tetragonal Pt3Ge (211)/cubic MgO (100) by r2SCAN+rVV10 (remark: this method failed a lab check: work of separation) => work of separation per unit area 0.94 J/m²
tetragonal MoO2 (001)/cubic CaTe (100) by r2SCAN+rVV10 => minimum interfacial distance 2.20 Å, interface dipole barrier 0.44 eV